Computed values

## clean (100) surface of TiN, reaction MoCl5 → MoCl4* + Cl* at a full inhibitor layer of butylphosphonic acid (bound by BuPO3H2 → PC4H10O3* + ½ H2; 5.6 per nm²), 1.78 nm² cell, gas at 10 Pa
transition-state theory on optB88-vdW//r2SCAN+rVV10 results
remark: not checked against measurements; a surface atom is drawn up, over an unknown barrier; from a constrained structure, not a true saddle; with estimated vibrations
log10 of the reactive sticking probability at 400 °C: -43.5